An F atom (bonded to La of the surface; accepting 3 H bonds from O) of reacted F2 (split into 2 × F (on La)) on hydroxylated (0001) surface of hexagonal La₂O₃ with 10.0 OH groups per nm² (0.83 nm⁻² coverage) was studied in r2SCAN on r2SCAN+rVV10 geometries (remark: one of several forms of this termination; the surface is metastable, as it has a lower form; other products may be lower; a little less sure, as it converged slowly), where its Q_Bader of F (final state, incl. core-hole charge) equals -0.02 e and its gain in QTAIM electron population of the adsorbate due to the core hole (exaggerates the charge transfer) equals 0.21.